DFT results

Calculations on eta-AuSn$_{4}$ in Ccce with HSE03+SOC yield a DOS within ~0.2 eV of E$_{F}$ of 0.408 states/eV per atom.

With r2SCAN+rVV10, we obtain for Cu1 Hf1 Pd1 Pt1 in I$\bar{4}$m2 a DOS within ~0.2 eV of E$_{F}$ of 0.343 states/eV per atom and an average Fermi velocity of 5.850 10⁵ m/s.

With HSEsol, we obtain for Hf1 Mo1 N2 Zr1 in R3m a DOS within ~0.2 eV of E$_{F}$ of 0.342 states/eV per atom.

Calculations on Ta3 V2 in I4/mmm with HSEsol yield a DOS within ~0.2 eV of E$_{F}$ of 1.238 states/eV per atom.

Calculations on ZrRhNiCu in Pmmm with HSEsol yield a DOS within ~0.2 eV of E$_{F}$ of 0.198 states/eV per atom, an average Fermi velocity of 4.061 10⁵ m/s, a G$_{VRH}$ of 90.89 GPa, an E$_{VRH}$ of 236.4 GPa, a ν (Hill average) of 0.301 and a polycrystalline longitudinal elastic wave velocity v$_{l}$ of 5.745 km s⁻¹.

Calculations on Hf2 Ir1 Mn3 in R$\bar{3}$m (-2% biaxial strain in the (11-20) plane) with PBEsol+SOC (remark: not the ground state) yield a DOS within ~0.2 eV of E$_{F}$ of 0.905 states/eV per atom, a maximum local spin moment of 1.923 μB and a maximum absolute site-resolved orbital moment m$_{orb}$ of 0.032 μB.

With HISS, we obtain for Zr2InAl in P4/mmm (-1% biaxial strain in the (100) plane) a DOS within ~0.2 eV of E$_{F}$ of 0.463 states/eV per atom, an average Fermi velocity of 5.570 10⁵ m/s, an energy relative to the unstrained structure of 3.358 meV atom⁻¹ and an average of the two in-plane principal stresses (tension taken as positive) of -2.394 GPa.

Calculations on 1T-TiS$_{2}$ (+2.4% shear strain between [1-100] and [11-20]) with r2SCAN+D3(BJ) yield a DOS within ~0.2 eV of E$_{F}$ of 0.069 states/eV per atom, an energy relative to the unstrained structure of 2.152 meV atom⁻¹ and a σ$_{shear}$ of 1.490 GPa.